Computed values

A Si atom occupying an In lattice site in Mg2TiRh4In (space group No. 123) (1-in-4 replacement) was studied in PBEsol, where its density of states within about 0.4 eV of the Fermi level equals 0.258 states/eV per atom.